Calculated properties

[RPBE on r2SCAN geometries] Li on W's site in amorphous W2N, mean over sites (remark: not checked against measurements; a learned potential made the glass; sites were chosen for an easy hop of the host's atom): energy barrier for hopping into an adjacent W vacancy = 0.34 eV
[HSE06 ΔSCF on r2SCAN+rVV10 geometries] hydroxylated w-ZnO(0001) with a bridging OH coverage of 5.6 nm⁻², C atom (in C2H6Ga; bonded to 3 H and Ga; one of 2 alike) of the adsorbed product of the step O-H* + GaMe3 → O-GaMe2* + CH4, surface concentration Γ = 0.92 nm⁻² (remark: its lab check passed, but had no case like this; the slab has an unscreened polarization field; the slab's own field lowers the top's lines by roughly 0.2 eV against the substrate's; the product may have lower forms): C 1s core-level binding energy (CLBE, from the surface's pre-adsorption vacuum level, aligned to one measured peak) = 287.03 eV
[r2SCAN+rVV10] 2H-MoS2 in P63/mmc, interstitial Co: distance between Co and its nearest neighbor S in the +1 charge state = 2.12 Å, distance between Co and its nearest neighbor S in the 0 charge state = 2.10 Å
[B2GP-PLYP-D3(BJ)//ωB97X-D3(BJ)] gas-phase dissociative electron attachment e⁻ + GaMe2(tBu) → GaMe2 + tBu⁻ (remark: not checked against measurements): thermodynamic threshold (T = 0 K) = 2.89 eV
[r²SCAN] amorphous indium gallium zinc oxide with an atomic ratio of In:Ga:Zn = 1:2:1, In atom (bonded to 5 O; 3.94 Å from the defect) at an O vacancy (charge 0; the missing O was bonded to 1 In and 2 Ga; nearest metals In at 1.6 Å, Ga at 1.7 Å, Ga at 2.1 Å, Ga at 3.5 Å and Ga at 3.7 Å) (remark: not checked against measurements; a learned potential made the glass; with the core hole its sign may differ): initial-state In 1s binding energy relative to the average for indium in the defect-free film = -0.19 eV, initial-state In 1s core-level binding energy shift relative to the same atom in the defect-free structure = -0.31 eV
[transition-state theory on rev-vdW-DF2//r2SCAN+rVV10 (no better than guessing on published processes)] amorphous Si3N4 with 4.3 NH2 and 4.3 NH per nm² versus amorphous SiO2 with 4.1 OH per nm², initial uptake of RuO4 with no inhibitor, precursor at 10 Pa (remark: this method missed its lab check on sticking probabilities; first steps on ideal surfaces, not a film's selectivity; one patch of a glass that a learned potential made; the limits are for a further step that takes 1 s or no time; the slab has a lower form; this approach missed its lab check on selectivity): lower-bound estimate of the decadic logarithm of the uptake-rate ratio of Si3N4 to SiO2 at 150 °C = 2.7, lower-bound estimate of the decadic logarithm of the uptake-rate ratio of Si3N4 to SiO2 at 250 °C = 1.7, lower-bound estimate of the decadic logarithm of the uptake-rate ratio of Si3N4 to SiO2 at 350 °C = -0.5, upper bound of the log10 uptake-rate ratio of Si3N4 to SiO2 at 150 °C = 15.2, upper bound of the log10 uptake-rate ratio of Si3N4 to SiO2 at 250 °C = 14.1, upper bound of the log10 uptake-rate ratio of Si3N4 to SiO2 at 350 °C = 14.2
[transition-state theory on optB88-vdW//r2SCAN+rVV10] Cu2O(100) with 5.6 bridging OH/nm² (model of native copper oxide), reaction O-H* + RuCpEt(CO)2 → O-RuEt(CO)2* + CpH (RuCpEt(CO)2 = dicarbonyl(cyclopentadienyl)(ethyl)ruthenium), 1.43 nm² surface unit cell, gas-phase pressure of 10 Pa (remark: r2SCAN+rVV10 missed its lab check on sticking probabilities; a higher saddle may lie on the way): log10 of the site-normalised net rate (s⁻¹) at 150 °C, parallel reactions not considered = -7.7, log10 of the site-normalised net rate (s⁻¹) at 250 °C, parallel reactions not considered = -6.6, log10 of the site-normalised net rate (s⁻¹) at 350 °C, parallel reactions not considered = -5.8, log10 of the site-normalised net rate (s⁻¹) at 450 °C, parallel reactions not considered = -5.2
[r2SCAN+rVV10] unsupported 8-cation-layer Hf0.5Zr0.5O2 (001) slab cleaved from the centrosymmetric orthorhombic Pbcn phase, clean slab, Hf and Zr on alternating planes, indexed to a 5.0 × 5.7 × 5.2 Å bulk cell (remark: not checked against measurements): d_1,2 (cation layers numbered from the surface, mean of both surfaces) = 2.567 Å, d_2,3 (cation layers numbered from the surface, mean of both surfaces) = 2.636 Å, d_3,4 (cation layers numbered from the surface, mean of both surfaces) = 2.585 Å, d_4,5 (cation layers numbered from the surface, mean of both surfaces) = 2.620 Å
[rev-vdW-DF2] elementary step SiCl2OCH(CH2N(CH3)2)(CH3)* → SiClOCH(CH2N(CH3)2)(CH3)* + Cl* on NiSi(111) with mixed Ni/Si termination: Si-Cl bond length in the transition state (breaking bond) = 2.78 Å, modulus of the imaginary harmonic frequency of the transition structure on a rigid slab = 72 cm⁻¹, transition-state net Bader charge of the adsorbate = -0.41 e, E_ZPE(TS) − E_ZPE(IS) = -0.01 eV
[PBEsol] Ce-doped wurtzite Zn0.67Mg0.33O with Ce on 4.17% of cation sites and charge-compensating vacancies on 4.17% of cation sites, no applied stress, one SQS realization with cell contents Zn28Mg16Ce2O48, uniformly poled (one domain) (remark: not checked against measurements): piezoelectric tensor element e33 = 1.30 C m⁻², piezoelectric tensor element e31 = -0.43 C m⁻², piezoelectric tensor element e15 = -0.38 C m⁻², thin-film piezoelectric stress constant e31,f (clamped) = -1.28 C m⁻²
[ωB97M-V//ωB97X-D3(BJ)] gaseous TaF4(OiPr), name: tetrafluoro(isopropoxo)tantalum: change in cation energy upon geometry optimization from the neutral structure = -1.64 eV
[HSE06 (relaxed in HSE06)] interstitial O2 molecule in a-InZnO with In:Zn = 5:1 (remark: a learned potential made the glass; not checked against measurements, and a related check on crystals missed): standard deviation over sites beside voids of the effective correlation energy U = 0.39 eV
[r2SCAN-D4//ωB97X-D3(BJ)] oxidative addition reaction RhH(CO)3 + H2O → RhH2(OH)(CO)3 in the gas phase (remark: the same calculation in ωB97M-V missed its lab check on activation energies): activation enthalpy ΔH‡ at 298 K for the singlet pathway from isolated reactants = 133.0 kJ mol⁻¹
[HSE06-D3(BJ)//r2SCAN+rVV10] AlN(10-10) clean surface, reaction MoO2Cl2 → MoO2Cl* + Cl* (dissociative adsorption), 0.93 nm² surface cell (remark: not checked against measurements): energy change on going from the separated reactants to the product = -5.12 eV
[ωB97M-V//r2SCAN+rVV10 with a CCSD(T) cluster correction] hydroxylated α-cristobalite SiO2(101) with 4.9 single silanols per nm², reaction O-SiMe3* + SiH2Cl2 → O-SiH2Cl* + SiMe3Cl (inhibitor's displacement; following O-H* + SiMe3(NMe2) → O-SiMe3* + HNMe2; the grafted Si is bonded to one O of the surface), 1.63 nm² surface cell (remark: not checked against measurements; other bonds change too): backward barrier from the adsorbed products = 2.38 eV
[ωB97M-V//ωB97X-D3(BJ)] the gas-phase dissociation Ir(thd)(CO)2⁺ → Ir(thd)(CO)⁺ + CO, thd: 2,2,6,6-tetramethyl-3,5-heptanedionato (remark: not checked against measurements; far from the other functionals; includes a large, rough spin-orbit shift): 0 K dissociation energy = 2.22 eV